Computed values

According to rev-vdW-DF2, SiHCl3(ads) → SiHCl2(ads) + Cl(ads) on TiSi2(111) (C54 phase, Si termination, I precoverage 5.9 nm⁻²) (1.36 nm² cell) (remark: this method missed its lab check on clean surfaces' barriers; the layer has a lower arrangement that the search missed; the surface itself rearranges; only an estimate, as no saddle converged) has a forward activation barrier from the adsorbed reactant of 1.71 eV and an ETS − E(gas-phase reactant) of 1.33 eV.
At the r2SCAN+rVV10//rev-vdW-DF2 level, the reaction CH3CH2OH* → CH3CH2O* + H* on Mo(110) precovered with 2.3 acac per nm² (1.75 nm² cell, acac: acetylacetonate) (remark: the same calculation in rev-vdW-DF2 missed its lab check on clean surfaces' barriers; the layer has a lower arrangement that the search missed; the barrier may be too high, as the path starts above the reactants' lowest state) shows a forward activation barrier from the adsorbed reactant of 0.67 eV and a reverse reaction barrier with respect to separately adsorbed products of 2.27 eV.
At the optB88-vdW//rev-vdW-DF2 level, the reaction CoCl2* → CoCl* + Cl* on Al/Co-terminated CoAl(110) precovered with 6.6 H per nm² (0.91 nm² cell) (remark: the same calculation in rev-vdW-DF2 missed its lab check on clean surfaces' barriers; the saddle is mainly another motion than the bond's breaking) shows a forward activation barrier from the adsorbed reactant of 0.00 eV, a reverse reaction barrier with respect to separately adsorbed products of 0.49 eV and an ETS − E(gas-phase reactant) of -2.70 eV.
According to rev-vdW-DF2, the reaction AlH3(N(CH3)3)* → AlH2(N(CH3)3)* + H* on Al-terminated θ-CuAl2(001) precovered with 1.1 hfac per nm² (1.83 nm² cell, hfac: hexafluoroacetylacetonate) (remark: this method missed its lab check on clean surfaces' barriers) has a forward activation barrier from the adsorbed reactant of 0.39 eV and an ETS − E(gas-phase reactant) of -1.55 eV.